Computed values

At the r²SCAN level, SrMg2Ga6 in Immm shows a CIELAB lightness L* of 83, a CIELAB a* (+ red, − green) of -2, a color parameter b* of -1 and a colour coordinate C* (CIELAB) of 2.

At the r2SCAN+rVV10 level, In4As3Se in I-42m shows a CIELAB lightness L* of 60, a CIELAB a* (+ red, − green) of -5, a color parameter b* of -10 and a colour coordinate C* (CIELAB) of 11.

According to r²SCAN, Zr5Ge2Sb in I4/mcm has a CIELAB lightness L* of 73, a CIELAB a* (+ red, − green) of 0.00, a color parameter b* of 2 and a colour coordinate C* (CIELAB) of 2.

At the r²SCAN level, La2Pt4InGe3 in P-4m2 shows a CIELAB lightness L* of 74, a CIELAB a* (+ red, − green) of -4, a color parameter b* of 6 and a colour coordinate C* (CIELAB) of 7.

At the r²SCAN level, Hf2Ni9As in P4/mmm shows a CIELAB lightness L* of 80, a CIELAB a* (+ red, − green) of 2, a color parameter b* of 5 and a colour coordinate C* (CIELAB) of 5.

At the r²SCAN level, Mg3Ag4In in R-3m shows a CIELAB lightness L* of 85, a CIELAB a* (+ red, − green) of -2, a color parameter b* of -8 and a colour coordinate C* (CIELAB) of 8.

At the r²SCAN level, Ba3CaMg8 in R3m shows a CIELAB lightness L* of 84, a CIELAB a* (+ red, − green) of 7, a color parameter b* of 9 and a colour coordinate C* (CIELAB) of 11.

According to r²SCAN, Y4CuAg2Al in R-3m has a CIELAB lightness L* of 72, a CIELAB a* (+ red, − green) of 2, a color parameter b* of 5 and a colour coordinate C* (CIELAB) of 5.

According to r²SCAN, BaYPt2Zn2 in P-3m1 has a CIELAB lightness L* of 81, a CIELAB a* (+ red, − green) of -3, a color parameter b* of 16 and a colour coordinate C* (CIELAB) of 16.

At the r2SCAN+rVV10 level, Ca2IrZn in R3m shows a CIELAB lightness L* of 76, a CIELAB a* (+ red, − green) of 0.00, a color parameter b* of -3 and a colour coordinate C* (CIELAB) of 3.

At the r²SCAN level, TiRu3Al2 in P4/mmm shows a CIELAB lightness L* of 72, a CIELAB a* (+ red, − green) of -2, a color parameter b* of -7 and a colour coordinate C* (CIELAB) of 7.

According to r²SCAN, Pd8Pt2Bi in C2/m has a CIELAB lightness L* of 85, a CIELAB a* (+ red, − green) of 1, a color parameter b* of 4 and a colour coordinate C* (CIELAB) of 4.

According to r²SCAN, TbAl3 (terbium trialuminide) in R-3m has a CIELAB lightness L* of 82, a CIELAB a* (+ red, − green) of 1, a color parameter b* of -1 and a colour coordinate C* (CIELAB) of 1.

At the r²SCAN level, MgCu2Zn4 in I4/mmm shows a CIELAB lightness L* of 88, a CIELAB a* (+ red, − green) of 3, a color parameter b* of 3 and a colour coordinate C* (CIELAB) of 4.

At the r²SCAN level, CaPd6Bi4 in P-6m2 shows a CIELAB lightness L* of 76, a CIELAB a* (+ red, − green) of 3, a color parameter b* of 5 and a colour coordinate C* (CIELAB) of 6.

According to r²SCAN, Ta3Mo in Pmma has a CIELAB lightness L* of 76, a CIELAB a* (+ red, − green) of 2, a color parameter b* of 0.00 and a colour coordinate C* (CIELAB) of 2.